First-principles data

[DFT (r2SCAN)] Ba3SnN in P4/mmm: density = 5.32 g/cm³, energy above competing phases = 63 meV/atom, cohesive energy = 3.52 eV/atom, states at Fermi level = 0.64 per eV per atom
[DFT (r2SCAN)] BaScF5 in C2/c: computed band gap = 6.57 eV